Computed values

[r²SCAN] Na2Li4Br3Cl3 (P3m1, no. 156): net spin moment = 0.0 μB/atom